First-principles data

According to dielectric-dependent range-separated hybrid r2SCAN, substitutional Sc on the Mo site in freestanding 2H-MoSe$_{2}$ monolayer (remark: such values missed their lab check) has an ε(2−/1−) − E$_{v}$ of 2.03 eV, an E$_{c}$ − ε(2−/1−) of 0.41 eV and a defect level ε(-1/-2) with respect to the vacuum level of -3.96 eV.
According to transition-state theory on r2SCAN+rVV10, one HCl molecule in hydrogenated amorphous carbon (a-C:H) with 36% H (modelled as C96H54) (at one cell's bottleneck, centred 1.69 Å from the nearest atom of the undisturbed glass, closest contact H to H 2.07 Å) (remark: not checked against measurements; the glass is a bond-switching model; for the intact gas, which may also react with the glass; uncertain by an order of magnitude or more; a real film may be far more permeable) has a log10 permeability coefficient (mol m⁻¹ s⁻¹ Pa⁻¹) for that cell at 200 °C, dilute gas of -35.7 and a log10 permeability coefficient (mol m⁻¹ s⁻¹ Pa⁻¹) for that cell at 400 °C, dilute gas of -29.6.
According to RPBE ΔSCF on r2SCAN+rVV10 geometries, an O atom (in O3Ru; bonded to Ru, and to 2 Ni of the surface) of reacted RuO4 (split into O3Ru (on Ni and Si) and O (on Si)) on clean NiSi(010) surface (indexed in Pnma with b as the shortest axis) (θ = 0.89 nm⁻²) (remark: not checked against measurements; the thin slab distorts; the surface is metastable, as it has a lower form; other products may be lower) has a ΔBE(O 1s) vs. O bonded to Ru in RuO$_{4}$(g) (adsorbate-free surface work function Φ added) of -4.83 eV.
According to PBEsol + Kubo-Greenwood, atomic site-swapping disorder in palladium silicide (Pd$_{2}$Si) (#189) (S$_{LRO}$ = 0.76, versus 1 for the ordered crystal and 0 for random site occupancy, static ions, orientational average) (remark: not checked against measurements; part may come from the host's own distortion; the lattice partly rebuilt itself on relaxing; a cell changed shape, which a film might not allow; not fully relaxed) has a residual electrical resistivity of 137 micro-ohm cm.
At the ωB97M-V//ωB97X-D3(BJ) level, the gas-phase dissociation SiMe2(SiMe3)⁺ → SiMe(SiMe3)⁺ + CH3 (remark: not checked against measurements) shows a dissociation energy (T = 0 K) of 3.88 eV.
According to r2SCAN+rVV10, coherently strained Os on Hf(0001) (remark: this method missed its lab check on wetting; the slab's magnetism may be an artefact) has an energy per atom to add ML 1, referenced to strain-free bulk metal (negative if wetting) of 0.69 eV, a film growth energy per atom for monolayer 2, referenced to the relaxed bulk metal of 2.01 eV, a film growth energy per atom for monolayer 3, referenced to the relaxed bulk metal of 1.07 eV, a Δγ = (E$_{ML}$/sub − E$_{sub}$ − N E$_{bulk}$)/A of 1.26 J/m2, a mean adatom binding energy in the first ML, gas-phase atom reference (positive = bound) of 7.87 eV and an overlayer-to-subsurface energy difference per atom, E$_{sub}$ − E$_{surf}$, for the first ML capped by one substrate layer of -0.68 eV.
At the r2SCAN meta-GGA level, InAs (F-43m) with Si on 3.12% of the In sites (5.6×10²⁰ cm⁻³) (periodic array of neutral dopants, at the undoped r2SCAN+rVV10 lattice, no spin-orbit coupling) (remark: not checked against measurements) shows an electron Fermi energy (E$_{F}$ − E$_{c}$) from the unperturbed host band structure at the same carrier concentration of 1.313 eV and a rigid-band DOS at E$_{F}$ of the host at the same n-type carrier concentration of 3.1e+21 per eV per cm³.
At the HSE06 on r2SCAN geometries level, a Zn atom (bonded to 3 O; to 5 O without the defect; 3.32 Å from the defect) at interstitial H (charge -1; as a hydroxyl; nearest metals Zn at 2.3 Å, Zn at 2.3 Å, Zn at 2.5 Å, In at 2.6 Å and Ga at 2.7 Å) in amorphous In-Ga-Zn oxide (In:Ga:Zn = 5:1:6) (remark: such values missed their lab check; a learned potential made the glass; it may ionize in a larger cell; metals trap two of the electrons, and in HSE06 such forms are almost never as stable as charge +1; includes a lasting rearrangement of the glass) shows a ⁶⁷Zn C_Q of 32.8 MHz.
According to LAK on r2SCAN geometries, a Zn atom (bonded to 4 O; 3.66 Å from the defect) at interstitial H (charge -1; as a hydroxyl; nearest metals Zn at 2.2 Å, Zn at 2.7 Å, In at 2.7 Å, Zn at 2.7 Å and Zn at 2.8 Å) in In-Ga-Zn oxide (amorphous, 1:1:4 metal atomic ratio) (remark: such values missed their lab check; a learned potential made the glass; it may ionize in a larger cell; metals trap two of the electrons, and in HSE06 such forms are almost never as stable as charge +1) has a ⁶⁷Zn C_Q of -25.4 MHz.
According to HSE06//r2SCAN+rVV10, initially bare AlN(10-10), after replacing 3.2 N per nm² by 3 Br each (0.93 nm² cell) (remark: a rebuilt layer, which a real surface needn't reach) has a change in the vacuum level from the unmodified surface, with potentials aligned deep in the slab of 1.22 eV.
According to HSE06 on r2SCAN geometries, an O atom (of a hydroxyl; neighbours Ga at 2.00 Å (which has 6 O), Ga at 2.00 Å (5 O), Ga at 2.32 Å (5 O); H at 1.006 Å; 1.01 Å from the defect) at interstitial H (charge +1; as a hydroxyl; nearest metals Ga at 2.4 Å, Ga at 2.5 Å, Ga at 2.6 Å, Ga at 2.6 Å and Ga at 2.7 Å) in amorphous-phase Ga$_{2}$O$_{3}$ (remark: such values missed their lab check; a learned potential made the glass) has a C_Q (e²qQ/h) of ¹⁷O of -3.15 MHz and an electric field gradient asymmetry parameter of 0.33.
At the DD-PBE0 on HSE06 geometries level, iron in an interstitial position in zincblende Si$_{0.5}$Ge$_{0.5}$ (#216) (an ordered alloy, charge 0, spin 1, about Td symmetry, nucleus: Fe with 4 Si at 2.41 to 2.42 Å and 6 Ge at 2.80 to 2.81 Å, part of the defect and with the most spin) (remark: transition-metal guests' couplings missed their lab check; the orbital term is left out, and may be large) shows an A$_{iso}$(⁵⁷Fe) of -16.7 MHz and an anisotropic ⁵⁷Fe hyperfine coupling constant b (A∥ = a + 2b) of 0.00 MHz.
At the transition-state theory with Eckart tunneling on ωB97M-V//ωB97X-D3(BJ) level, the gas-phase reaction HfCl4 + Si(OH)2(OSiH3)2 → Hf(OSi(OH)(OSiH3)2)Cl3 + HCl (second reactant: a molecular model of a geminal silanol; surface modeled: silica) (remark: not checked against measurements; another of the model's groups binds in the highest saddle, which may lie too low; overstated, as the saddle lies below the reactants) shows a common logarithm of the high-pressure limiting rate coefficient in cm³ molecule⁻¹ s⁻¹ at 100 °C of -13.1, a common logarithm of the high-pressure limiting rate coefficient in cm³ molecule⁻¹ s⁻¹ at 200 °C of -13.8, a common logarithm of the high-pressure limiting rate coefficient in cm³ molecule⁻¹ s⁻¹ at 300 °C of -14.3 and a common logarithm of the high-pressure limiting rate coefficient in cm³ molecule⁻¹ s⁻¹ at 400 °C of -14.5.
At the scalar-relativistic r2SCAN level, the beryllium–calcium neutral-atom pair in isolation (lowest electronic state identified) shows an energy of the HOMO with the atoms 0.07 Å apart of -3.61 eV, an energy of the HOMO with the atoms 0.1 Å apart of -3.60 eV, an energy of the HOMO with the atoms 0.125 Å apart of -2.95 eV, an energy of the HOMO with the atoms 0.15 Å apart of -3.19 eV, an energy of the HOMO with the atoms 0.2 Å apart of -3.58 eV and an energy of the HOMO with the atoms 0.25 Å apart of -3.51 eV.
At the ωB97M-V//PBE0-D3(BJ) level, the gas-phase reaction GaMe2(OiPr) + H2O → GaMe(OH)(OiPr) + CH4 (remark: not checked against measurements; the barrier from the reactants' complex may be much higher) shows a single-step enthalpy of the transition state relative to separated reactants at 298 K of 63.6 kJ/mol, a one-step Gibbs free energy barrier at 298 K and 1 bar relative to the separated reactants of 110 kJ/mol, a one-step Gibbs free energy barrier at 500 K and 1 bar relative to the separated reactants of 143 kJ/mol and a one-step Gibbs free energy barrier at 700 K and 1 bar relative to the separated reactants of 174 kJ/mol.
At the HSE06 hybrid DFT level, interstitial H near the a-Al$_{2}$O$_{3}$/a-InGa$_{3}$Zn$_{2}$O$_{8}$ interface (depth of 1.3 Å in amorphous InGa$_{3}$Zn$_{2}$O$_{8}$ from interface 2, 1 O neighbor(s) in charge state +1, 1 Ga and 1 In neighbor(s) in charge state -1) (remark: one site in one model; a metastable level; the glass itself may hold the carrier; not converged with the cell's size; its depth differs with its charge; this method missed its lab check; includes rebonding) shows a mass-weighted displacement ΔQ between charge states 0 and -1 of 13.2 amu^½ Å.
At the HSE06 hybrid DFT level, interstitial H near the a-Al$_{2}$O$_{3}$/a-In$_{3}$GaZn$_{2}$O$_{8}$ interface (depth of 3.3 Å in amorphous In$_{3}$GaZn$_{2}$O$_{8}$ from interface 2, 1 O neighbor(s) in charge state +1, 1 In and 1 Zn neighbor(s) in charge state -1) (remark: one site in one model; one charge is only metastable; the glass itself may hold the carrier; this method missed its lab check) shows a (+1/-1) charge transition level above the a-In$_{3}$GaZn$_{2}$O$_{8}$ VBM of 2.74 eV, an E$_{CBM}$(a-In$_{3}$GaZn$_{2}$O$_{8}$) − ε(+1/-1) of -0.47 eV, a (+1/-1) charge transition level above the a-Al$_{2}$O$_{3}$ VBM of 3.23 eV and an E$_{CBM}$(a-Al$_{2}$O$_{3}$) − ε(+1/-1) of 2.21 eV.
According to PBEsol on r2SCAN+rVV10 geometries, a (001)-oriented SrRuO$_{3}$/P4mm-BaTiO$_{3}$/SrRuO$_{3}$ heterostructure with RuO$_{2}$-terminated electrodes under short-circuit boundary conditions (BaO-terminated film of 21 cation planes, cubic perovskite SrRuO$_{3}$ electrodes coherently strained to the film, sharp interfaces, monodomain) (remark: not checked against measurements; sensitive to spin; a band edge is near the Fermi level in r2SCAN+rVV10, so carriers may spill into the film) has an E$_{⊥}$ in the film (normal to the film plane, negative if opposing P) of -1.9 MV/cm.
According to DFT-LDA, P42/nmc tetragonal Hf$_{0.5}$Zr$_{0.5}$O$_{2}$, Y on 6.25% of cation sites, compensating O vacancies on 1.56% of O sites (coherent with the (111) plane of the polar phase at +1% biaxial strain, in its own most stable orientation, one SQS supercell (Hf$_{15}$Zr$_{15}$Y$_{2}$O$_{63}$)) (remark: not checked against measurements; the tetragonal cell is distorted, and is tetragonal only on average) has a minimum pseudocubic lattice parameter of 5.045 Å, an intermediate pseudo-cubic cell parameter of 5.061 Å and a largest pseudocubic lattice parameter of 5.137 Å.
According to DD-r2SCAN, Li on Zn's site next to interstitial F in InGaZnO4 (P2/m) (with its cations ordered, in its lowest form at each charge) (remark: the pair may not be bound; not checked against measurements) has a relaxation volume (charge state -2, electron reservoir at the VBM) of 4.8 Å^3, a relaxation volume of the defect with charge -2, electron chemical potential at the CBM of -2.5 Å^3, a slope of defect formation energy vs. (001) biaxial tensile strain, charge state -2, Fermi level at VBM of -270 meV/% and a formation energy change per unit tensile strain under [100] uniaxial stress, q = -2, E$_{F}$ at the valence band maximum of -57 meV/%.
According to r2SCAN meta-GGA, Ta (Im-3m) (under a constant hydrostatic tension of 2 GPa, in shear on (112) along [-1-11], other stresses relaxed, stress and strain counted from the hydrostatic state) (remark: past the first instability in r2SCAN) has an interatomic distance of the Ta-Ta neighbours stretched most by the load at 17.5% strain in shear of 3.615 Å, an interatomic distance of the Ta-Ta neighbours stretched most by the load at 19% strain in shear of 3.641 Å, an interatomic distance of the Ta-Ta neighbours stretched most by the load at 21% strain in shear of 3.678 Å and an interatomic distance of the Ta-Ta neighbours stretched most by the load at 24.5% strain in shear of 3.744 Å.
At the HSE06-D3(BJ)//r2SCAN+rVV10 level, the reaction NH2* + H* → NH3(g) (recombinative desorption) at two neighbouring top atoms (Ga-NH2 and Ga-H) on otherwise H-covered GaN(0001), strained by +1.5% in its plane (H on three top atoms in four, 1.08 nm² cell) (remark: r2SCAN+rVV10 missed its lab check on barriers) shows an activation energy of 1.39 eV, an E$_{b}$,rev referenced to the adsorbed products of 0.57 eV and an overall activation energy, largest rise from any state to a later one, with desorption included of 2.65 eV.
According to rev-vdW-DF2, the reaction acac* → CH3C(O)CC(CH3)O* + H* on Ru/Si-terminated CsCl-type RuSi(110) (acac: acetylacetonate) has a length of the breaking C-H bond in the transition state of 1.61 Å, a modulus of the imaginary harmonic frequency of the transition structure on a rigid slab of 736 1/cm, a Q$_{ads}$^TS (Bader, net) of -0.99 e and a ZPE correction to E$_{a}$,fwd of -0.14 eV.
At the r2SCAN meta-GGA level, silicon in an interstitial position in titanium (Ti) (#194) shows a local magnetic moment on Si of 0.0 μB, a relaxation volume ΔV$_{rel}$ of 18.3 Å^3 and a nearest Si–Ti separation of 2.34 Å.
According to r2SCAN+rVV10+SOC, Ni adsorbed on free-standing single-layer InSe (remark: such values missed their lab check) has an ε(1+/2+) − E$_{v}$ of -0.87 eV, an E$_{c}$ − ε(1+/2+) of 2.92 eV and a defect level ε(+2/+1) with respect to the vacuum level of -7.11 eV.
At the r2SCAN meta-GGA level, an O atom (bonded to 1 In, 1 Ga and 1 Zn; 2.65 Å from the defect) at an O vacancy holding one H (charge +1; as H on metal; the missing O was bonded to 2 In and 1 Zn; nearest metals In at 1.9 Å, Zn at 2.3 Å, In at 2.6 Å, Ga at 2.9 Å and Ga at 3.3 Å) in amorphous In-Ga-Zn oxide (In:Ga:Zn = 3:2:1) (remark: not checked against measurements; a learned potential made the glass; includes a lasting rearrangement of the glass; without the cell's charged background, about 0.2 eV higher per unit of positive charge; with the core hole its sign may differ) shows an initial-state O 1s binding energy relative to the average for oxygen in the defect-free film of 0.15 eV and a ΔE$_{B}$(O 1s, initial state) with respect to the same site in the defect-free cell of 0.81 eV.
At the r2SCAN meta-GGA level, a free-standing 1.15 nm thick (111) film of Al (Fm-3m) (5 atomic layers, with 7.3 N atoms/nm² adsorbed in an ordered layer on the top face) shows a density of states at the Fermi energy per conductor atom of 0.415 states/(eV atom).
According to B2GP-PLYP-D3(BJ)//ωB97X-D3(BJ), the gas-phase dissociative electron attachment e⁻ + MePO3H2 → PO(OH)2⁻ + CH3 (parent molecule: methylphosphonic acid) (remark: not checked against measurements) has a reaction threshold energy from thermochemistry at 0 K of 1.56 eV.
At the scalar-relativistic Hartree-Fock level, the Cr + Cr system (two neutral atoms in free space) (ΔE = E$_{pair}$ − ΣE_atom, lowest electronic state identified) (remark: not checked against measurements) shows a pair interaction energy at an interatomic distance of 0.5 Å of 1055.4 eV, a pair interaction energy at an interatomic distance of 0.6 Å of 533.4 eV, a pair interaction energy at an interatomic distance of 0.7 Å of 281.4 eV, a pair interaction energy at an interatomic distance of 0.8 Å of 157.7 eV, a pair interaction energy at an interatomic distance of 0.9 Å of 93.57 eV and a pair interaction energy at an interatomic distance of 1 Å of 57.99 eV.
At the r2SCAN+rVV10 level, wurtzite-structure AlN with 50% of its cation sites occupied by Ga (cell and ions relaxed to zero stress, one Al$_{24}$Ga$_{24}$N$_{48}$ SQS cell, single ferroelectric domain) (remark: not checked against measurements) shows a 33 component of the piezoelectric stress tensor e of 1.08 C m⁻², a 31 component of the piezoelectric stress tensor e of -0.51 C m⁻², a 15 component of the piezoelectric stress tensor e of -0.33 C m⁻² and a clamped-film piezoelectric coefficient e$_{31}$,f of -0.78 C m⁻².
According to rev-vdW-DF2, Cl atom transfer from adsorbed SiHCl to the Si-terminated NbSi$_{2}$(10-12) surface, leaving SiH* (remark: the saddle is mainly another motion than the bond's breaking) has a length of the breaking Si-Cl bond in the transition state of 2.16 Å, a modulus of the imaginary harmonic frequency of the transition structure on a rigid slab of 17 1/cm, a Q$_{ads}$^TS (Bader, net) of -0.35 e and a ZPE correction to E$_{a}$,fwd of 0.00 eV.
At the ωB97M(2) with measured sublimation enthalpies and rev-vdW-DF2's formation energy of the solid level, the reaction Co(CH2CHCH2)(CO)3(g) + 2 SiH3CH3(g) → CoSi2(s) + 3/2 C2H4(g) + C2H2(g) + 3 CO(g) + 9/2 H2(g) (remark: the same calculation in ωB97M-V missed its lab check) shows a ΔH$_{rxn}$(298 K) of 5.88 eV.